Computed values

Tl2Cu2TiS4 in P42/mcm by DFT (r2SCAN) => EFG Vzz (Ti) 1.63 ×10²¹ V/m², quadrupole asymmetry parameter for titanium 0.00, size of the Ti NMR quadrupolar coupling CQ 9.72 MHz, highest nuclear quadrupole resonance frequency of titanium 2.08 MHz, EFG Vzz (S) 5.10 ×10²¹ V/m², quadrupole asymmetry parameter for sulfur 0.60